one Cl atom on free-standing pristine graphene / transition-state theory on r2SCAN+rVV10 (remark: not checked against measurements; bonds of the sheet break open; the atom probably desorbs more easily than it passes; rough, by a factor of ten or more; no tunnelling) / decimal logarithm of the 25 °C crossing rate in s⁻¹ over the through-sheet barrier from the as-landed state -221.0 / log10 k₀ (s⁻¹) for barrier crossing through the sheet from the landing site at 25 °C 10.4 / decimal logarithm of the 400 °C crossing rate in s⁻¹ over the through-sheet barrier from the as-landed state -91.9 / log10 k₀ (s⁻¹) for barrier crossing through the sheet from the landing site at 400 °C 10.5
single Br atom on free-standing h-BN (monolayer), four-atom vacancy of one N and its three neighbours, 6 rim–H terminations / transition-state theory on RPBE-D3(0) on r2SCAN+rVV10 geometries (remark: not checked against measurements; the atom probably desorbs more easily than it passes; rough, by a factor of ten or more; no tunnelling) / decimal logarithm of the 25 °C crossing rate in s⁻¹ over the through-sheet barrier from the as-landed state -18.7 / decimal logarithm of the 400 °C crossing rate in s⁻¹ over the through-sheet barrier from the as-landed state -2.0
one Br atom on free-standing graphene with a single C vacancy whose 3 rim atoms are replaced by N / transition-state theory on rev-vdW-DF2 on r2SCAN+rVV10 geometries (remark: not checked against measurements; bonds of the sheet break open; the atom probably desorbs more easily than it passes; rough, by a factor of ten or more; no tunnelling) / decimal logarithm of the 25 °C crossing rate in s⁻¹ over the through-sheet barrier from the as-landed state -91.1 / decimal logarithm of the 400 °C crossing rate in s⁻¹ over the through-sheet barrier from the as-landed state -34.0
one F atom on freestanding graphene with an SW defect / transition-state theory on r2SCAN+rVV10 (remark: not checked against measurements; bonds of the sheet break open; the atom probably desorbs more easily than it passes; rough, by a factor of ten or more; no tunnelling) / decimal logarithm of the 25 °C crossing rate in s⁻¹ over the through-sheet barrier from the as-landed state -82.7 / log10 k₀ (s⁻¹) for barrier crossing through the sheet from the landing site at 25 °C 12.2 / decimal logarithm of the 400 °C crossing rate in s⁻¹ over the through-sheet barrier from the as-landed state -29.7 / log10 k₀ (s⁻¹) for barrier crossing through the sheet from the landing site at 400 °C 12.3
one H atom on suspended monolayer hexagonal BN with a 21.8° tilt boundary composed of pentagon and heptagon rings that has B–B bonds, relaxed defect not equivalent on both faces, the upper face chosen by convention / transition-state theory on HSE06-D3(BJ) on r2SCAN+rVV10 geometries (remark: not checked against measurements; the atom probably desorbs more easily than it passes; rough, by a factor of ten or more; no tunnelling) / log10 of the rate of crossing the barrier through the sheet in s⁻¹, from where it lands from above, 25 °C -16.8 / log10 of the rate of crossing the barrier through the sheet in s⁻¹, from where it lands from above, 400 °C -0.1
defect-free freestanding 1H-MoTe₂ monolayer with one He atom on it / transition-state theory on rev-vdW-DF2 on r2SCAN+rVV10 geometries (remark: not checked against measurements; rough, by a factor of ten or more; no tunnelling) / per-pore rate of crossing the membrane barrier as log₁₀(r/s⁻¹), from the free gas at 25 °C and 1 bar -56.3 / per-pore rate of crossing the membrane barrier as log₁₀(r/s⁻¹), from the free gas at 400 °C and 1 bar -21.2
system of one C atom and an unsupported 1H-WSe₂ monolayer with one vacant Se site in its upper face / transition-state theory on RPBE-D3(0) on r2SCAN+rVV10 geometries (remark: not checked against measurements; bonds of the sheet break open; only between two bound sites, not for getting free; rough, by a factor of ten or more; no tunnelling) / log10 of the rate of crossing the barrier through the sheet in s⁻¹, from where it lands from above, 25 °C -68.7 / log10 of the rate of crossing the barrier through the sheet in s⁻¹, from where it lands from above, 400 °C -23.1
one F guest atom on free-standing monolayer 1H-WSe₂ with a top-and-bottom pair of V_Se (closest possible) / transition-state theory on HSE06-D3(BJ) on r2SCAN+rVV10 geometries (remark: not checked against measurements; bonds of the sheet break open; only between two bound sites, not for getting free; leaving the opening costs more; rough, by a factor of ten or more; no tunnelling) / decimal logarithm of the 25 °C crossing rate in s⁻¹ over the through-sheet barrier from the as-landed state -21.8 / decimal logarithm of the 400 °C crossing rate in s⁻¹ over the through-sheet barrier from the as-landed state -2.5
one He atom on free-standing graphene with a four-atom hole (one C and its three neighbours) / transition-state theory on rev-vdW-DF2 on r2SCAN+rVV10 geometries (remark: not checked against measurements; rough, by a factor of ten or more; no tunnelling) / per-pore rate of crossing the membrane barrier as log₁₀(r/s⁻¹), from the free gas at 25 °C and 1 bar -5.4 / per-pore rate of crossing the membrane barrier as log₁₀(r/s⁻¹), from the free gas at 400 °C and 1 bar 1.4
one Cl atom on free-standing monolayer h-BN with a single B vacancy whose 3 rim atoms are replaced by O / transition-state theory on HSE06-D3(BJ) on r2SCAN+rVV10 geometries (remark: not checked against measurements; bonds of the sheet break open; the atom probably desorbs more easily than it passes; rough, by a factor of ten or more; no tunnelling) / decimal logarithm of the 25 °C crossing rate in s⁻¹ over the through-sheet barrier from the as-landed state -46.8 / decimal logarithm of the 400 °C crossing rate in s⁻¹ over the through-sheet barrier from the as-landed state -14.6
one O atom on freestanding graphene with an SW defect / transition-state theory on rev-vdW-DF2 on r2SCAN+rVV10 geometries (remark: not checked against measurements; bonds of the sheet break open; only between two bound sites, not for getting free; rough, by a factor of ten or more; no tunnelling) / decimal logarithm of the 25 °C crossing rate in s⁻¹ over the through-sheet barrier from the as-landed state -25.5 / decimal logarithm of the 400 °C crossing rate in s⁻¹ over the through-sheet barrier from the as-landed state -4.0
system of one F atom and an unsupported 1H-WS₂ monolayer with one vacant S site in its upper face / transition-state theory on HSE06-D3(BJ) on r2SCAN+rVV10 geometries (remark: not checked against measurements; bonds of the sheet break open; the atom probably desorbs more easily than it passes; rough, by a factor of ten or more; no tunnelling) / log10 of the rate of crossing the barrier through the sheet in s⁻¹, from where it lands from above, 25 °C -95.9 / log10 of the rate of crossing the barrier through the sheet in s⁻¹, from where it lands from above, 400 °C -35.4